First-principles data

Formula; Symmetry; System; Method; Remark; Result
elemental silicon; Fd-3m; Si vacancy at the 90° Shockley partial dislocation, Burgers vector 1/6⟨112⟩, line along ⟨110⟩, glide plane (111), core structure: glide set, with the double-period reconstruction, one defect per 15.4 Å of line; HSE06 on r2SCAN geometries; the same calculation in r2SCAN missed its lab check; binding energy to the dislocation in charge state 0 (positive = attractive) 2.14 eV
gallium monoarsenide; F-43m; V_Ga at the Ga core of the 90° Shockley partial dislocation, Burgers vector 1/6⟨112⟩, line along ⟨110⟩, glide plane (111), core structure: glide set, with the double-period reconstruction, one defect per 16.0 Å of line; DFT (r2SCAN); "this method missed its lab check in Si; includes the potential of a charged line, which depends on the cell"; "binding energy to the dislocation (positive = attractive) at a Fermi level 0.21 eV above the VBM 2.55 eV; binding energy to the dislocation (positive = attractive) at a Fermi level 0.82 eV above the VBM 0.78 eV"